Computed values

Calculations on Ta8Sb in I4/mmm with PET-OMat-S (machine-learned potential) (remark: doubtful: the cell is unstable against strain in DFT) yield a B0 of 172 GPa.